DFT results

Q: What does RPBE//rev-vdW-DF2 give for the dissociation of adsorbed CH3OH to adsorbed CH3O and H on Rh(111) with 1.3 preadsorbed acetylacetonate ligands per nm² (1.57 nm² cell, acac: acetylacetonate) (remark: the clean surface's cell may differ in width)?
A: The TS energy shift, covered minus clean surface, gas-referenced is 0.01 eV.

Q: What does optB88-vdW//rev-vdW-DF2 give for the reaction Ru(CH2CHCH2)2(cod)* + O* → Ru(CH2CHCH2)(cod)* + CH2CHCH2O* on Ru(0001) precovered with 7.5 O per nm² (1.59 nm² cell, cod: 1,5-cyclooctadiene) (remark: the same calculation in rev-vdW-DF2 missed its lab check on clean surfaces' barriers; the barrier may be too high, as the path starts above the reactants' lowest state; only an estimate, as no saddle converged; the clean surface's cell may differ in width; the clean surface's value is doubtful)?
A: The TS energy shift, covered minus clean surface, gas-referenced is 0.58 eV.

Q: What does optB88-vdW//rev-vdW-DF2 give for the reaction Ir(acac)(CO)2* + O* → Ir(CO)2* + CH3C(O)2CHC(CH3)O* on Ir(111) precovered with 5.0 O per nm² (1.61 nm² cell, acac: acetylacetonate) (remark: the same calculation in rev-vdW-DF2 missed its lab check on clean surfaces' barriers; the barrier may be too high, as the path starts above the reactants' lowest state; the clean surface's value is doubtful; only an estimate, as no saddle converged; the clean surface's cell may differ in width; it binds differently on the clean surface)?
A: The TS energy shift, covered minus clean surface, gas-referenced is 0.72 eV.

Q: What does r2SCAN+rVV10//rev-vdW-DF2 give for the dissociation NH3* → NH2* + H* on the Mo(110) surface precovered with 1.1 toluene molecules per nm² (1.75 nm² surface supercell) (remark: the same calculation in rev-vdW-DF2 missed its lab check on clean surfaces' barriers; the clean surface's cell may differ in width)?
A: The TS energy shift, covered minus clean surface, gas-referenced is 0.10 eV.

Q: What does rev-vdW-DF2 give for the Si3H8* → SiH3SiHSiH3* + H* step on Ni-terminated δ-Ni2Si(100), indexed with b < a < c, at an Si precoverage of 13.4 nm⁻² (1.05 nm² surface supercell) (remark: this method missed its lab check on clean surfaces' barriers; it binds differently on the clean surface)?
A: The TS energy shift, covered minus clean surface, gas-referenced is 2.84 eV.

Q: What does optB88-vdW//rev-vdW-DF2 give for the dissociation of adsorbed SiH2Cl2 into adsorbed SiH2Cl and Cl on the Si-terminated C54-TiSi2(111) surface precovered with 4.4 CH3CH(CH3)O/nm² (1.36 nm² surface supercell) (remark: the same calculation in rev-vdW-DF2 missed its lab check on clean surfaces' barriers; the layer has a lower arrangement that the search missed; the surface itself rearranges; counts from the reactant's rearranged layer; the top may be too high, as its layer is in a higher form than the reactant's; the search may have missed a lower arrangement of the layer; getting through the layer probably has a higher barrier; it binds differently on the clean surface; the clean surface's value is doubtful)?
A: The TS energy shift, covered minus clean surface, gas-referenced is 1.22 eV.

Q: What does RPBE//rev-vdW-DF2 give for the reaction O2* → 2 O* on Si-terminated Mo3Si(110) precovered with 17.0 O per nm² (1.35 nm² surface supercell) (remark: the layer has a lower arrangement that the search missed; the surface itself rearranges; counts from the reactant's rearranged layer; the search may have missed a lower arrangement of the layer; may include a further rebuilding of the surface; the clean surface's value is doubtful)?
A: The TS energy shift, covered minus clean surface, gas-referenced is -0.08 eV.